Calculated properties

With r2SCAN meta-GGA, we obtain for cobalt disilicide (CoSi2) [Fm-3m] (fluorite structure, (001)[110] shear, other stress components relaxed) a relative change in shear-plane spacing at 1.4% shear strain of 0.0 %, a relative change in shear-plane spacing at 3.5% shear strain of -0.1 %, a relative change in shear-plane spacing at 7% shear strain of -0.3 % and a relative change in shear-plane spacing at 10.5% shear strain of -0.8 %.